formula, system, method, remark, result
model 4 of SiO2 on polar 4H-SiC surfaces, added F atom (bonded to 1 Si at 1.64 Å; 1.7 Å into the amorphous SiO2 from the interface at the Si face (0001) of 4H-SiC) at a regular C-C bond with added F (charge -1; 0.2 Å into the 4H-SiC from the interface at the Si face (0001) of 4H-SiC) in a stack, HSE06 ΔSCF, atoms' shifts narrowly missed their lab check; one small model of the interface; the passivant doesn't stay bonded at the defect, "core-level F 1s binding energy (from the valence band maximum of 4H-SiC, calibrated to one measured line) 682.66 eV"
"ZrO2(-111) (monoclinic, clean surface)", "F atom (bonded to Zr of the surface) of reacted SiMe3F (split into C3H9Si (on O) and F (on Zr)), 0.75 nm⁻² coverage", r²SCAN ΔSCF on r²SCAN+rVV10 geometries, "its lab check passed, but had no case like this; other products may be lower", "core-level F 1s binding energy (from the vacuum level of the adsorbate-free surface, calibrated to one measured line) 689.00 eV"
orthorhombic Hf0.5Zr0.5O2(100) film on an amorphous SiO2 substrate, added F atom (bonded to 1 Hf at 2.12 Å and 1 Zr at 2.13 Å with an angle of 123°; 0.7 Å into the orthorhombic Hf0.5Zr0.5O2 from the interface) at an O vacancy with added F (charge 0; spin moment 1 μB; 0.7 Å into the orthorhombic Hf0.5Zr0.5O2 from the interface) in a stack, r²SCAN ΔSCF on HSE06 geometries, atoms' shifts narrowly missed their lab check; one small model of the interface; the alloy is an ordered stand-in; the mean of any spin-split line, "core-level F 1s binding energy (from the valence band maximum of orthorhombic Hf0.5Zr0.5O2, calibrated to one measured line) 683.01 eV"
"OH/H-terminated Si0.5Ge0.5(100) (OH on Si and H on Ge of each dimer, alternating sides along the row)", "F atom (in C5H2F6O2; bonded to C; one of 6 alike) of reacted hexafluoroacetylacetone (enol) (inserted into a surface Ge-Si bond), 0.82 nm⁻² coverage", PBEsol ΔSCF on r²SCAN+rVV10 geometries, "its lab check passed, but had no case like this; one random arrangement of the alloy; other products may be lower", "core-level F 1s binding energy (from the vacuum level of the adsorbate-free surface, calibrated to one measured line) 692.37 eV"
wurtzite ZnO(10-10) fluorinated to 11.9 F/nm², "F atom (in F6W; bonded to W, and to 2 Zn of the surface) of reacted WF6 (split into F5W (on O and Zn) and F (on Zn)), 0.75 nm⁻² coverage", HSE06 ΔSCF on r²SCAN+rVV10 geometries, "its lab check passed, but had no case like this; the surface is metastable, as it has a lower form; other products may be lower", "core-level F 1s binding energy (from the vacuum level of the adsorbate-free surface, calibrated to one measured line) 692.20 eV"
"HfO2(-111) (monoclinic, clean surface)", "F atom (in F3S; bonded to S, and to Hf of the surface; F-S 1.82 Å, F-surface Hf 2.25 Å) of reacted SF4 (split into F3S (on Hf and O) and F (on Hf)), 0.76 nm⁻² coverage", PBEsol ΔSCF on r²SCAN+rVV10 geometries, "its lab check passed, but had no case like this; other products may be lower", "core-level F 1s binding energy (from the vacuum level of the adsorbate-free surface, calibrated to one measured line) 691.10 eV"
pristine Pt(111), "F atom (bonded to Pt of the surface) of the adsorbed product of the step WF6 → WF5* + F*, 0.94 nm⁻² coverage", RPBE ΔSCF on r²SCAN+rVV10 geometries, "its lab check passed, but had no case like this; the program warned about the relaxation's electronic state; the product may have lower forms", "core-level F 1s binding energy (from the Fermi level, calibrated to one measured line) 681.41 eV"
"uncovered, distorted (100) face of TaN in its cubic phase", "F atom (in CF2; bonded to C; one of 2 alike) of reacted CF3 (split into CF2 (on Ta) and F (on Ta)), 0.65 nm⁻² coverage", RPBE ΔSCF on r²SCAN+rVV10 geometries, "its lab check passed, but had no case like this; the thin slab distorts; the surface is metastable, as it has a lower form; the slab is probably too thin, so it may be 0.4 eV off; other products may be lower", "core-level F 1s binding energy (from the Fermi level, calibrated to one measured line) 685.40 eV"
bare hexagonal La2O3(0001) surface, "F atom (in F4S; bonded to S, and to La of the surface; F-S 1.85 Å, F-surface La 2.73 Å) of reacted SF6 (split into F4S (on La) and 2 × F (on La)), 0.83 nm⁻² coverage", r²SCAN ΔSCF on r²SCAN+rVV10 geometries, "its lab check passed, but had no case like this; other products may be lower; a little less sure, as it converged slowly", "core-level F 1s binding energy (from the vacuum level of the adsorbate-free surface, calibrated to one measured line) 689.81 eV"
amorphous InGaZnO4 with an amorphous SiO2 overlayer, "added F atom (bonded to 1 Ga at 1.97 Å, 1 Zn at 2.14 Å and 1 In at 2.21 Å; 3.0 Å into the amorphous InGaZnO4 from the interface) at an O vacancy with added H and F (charge +2; 2.9 Å into the amorphous InGaZnO4 from the interface) in a stack", PBEsol ΔSCF on HSE06 geometries, atoms' shifts narrowly missed their lab check; one small model of the interface; includes a wider rearrangement of the stack, "core-level F 1s binding energy (from the valence band maximum of amorphous InGaZnO4, calibrated to one measured line) 684.15 eV"
clean MgO(100), "F atom (bonded to C; F-C 1.31 Å; one of 2 alike) of intact adsorbed hexafluorobutadiene, 0.71 nm⁻² coverage", r²SCAN ΔSCF on r²SCAN+rVV10 geometries, "its lab check passed, but had no case like this; at best metastable, as a reacted form is lower", "core-level F 1s binding energy (from the vacuum level of the adsorbate-free surface, calibrated to one measured line) 692.78 eV"
pristine Cu(100), "F atom (in F3S, which has no bond to the surface; bonded to S; one of 3 alike) of reacted SF6 (split into F3S (with no bond to the surface) and 3 × F (on Cu)), 0.99 nm⁻² coverage", RPBE ΔSCF on r²SCAN+rVV10 geometries, "its lab check passed, but had no case like this; other products may be lower; a charge-transfer final state, so the main line may lie higher", "core-level F 1s binding energy (from the Fermi level, calibrated to one measured line) 687.28 eV"
clean TiN(100), "F atom (bonded to C, and to Ti of the surface) of intact adsorbed CF3, 0.86 nm⁻² coverage", PBEsol ΔSCF on r²SCAN+rVV10 geometries, "its lab check passed, but had no case like this", "core-level F 1s binding energy (from the Fermi level, calibrated to one measured line) 686.24 eV"
TiN(001)/monoclinic HfO2(010)/TiN(001) capacitor, added F atom (bonded to 5 Ti at 2.27 to 2.34 Å; in the electrode's outer plane) at F on N's site (in the electrode's outer plane) in a stack, PBEsol ΔSCF on r²SCAN geometries, "atoms' shifts narrowly missed their lab check; one small model of the interface; the stack has a lower, rebuilt form; the oxide's binding energies are probably too high", "core-level F 1s binding energy (from the Fermi level, calibrated to one measured line) 685.96 eV"